First-principles data

At the r²SCAN+U+rVV10 level, CuNa₃K₃Br₈ in #12 shows a nearest neighbours (Cu–Br) of 2.48 Å, a nearest neighbours (Na–Br) of 2.92 Å and a nearest neighbours (K–Br) of 3.18 Å.